| compound | space group | theory | ΔE_f [eV atom⁻¹] |
|---|---|---|---|
| CdAu2Al | P4/mmm | PBEsol | -0.3 |
| BaZnIn3 | I-4m2 | r2SCAN+D4+SOC | -0.4 |
| Al2BiPTe4 | P2/m | r2SCAN | 0.0 |
| RhZnCu4 | F-43m | optB86b-vdW | 0.1 |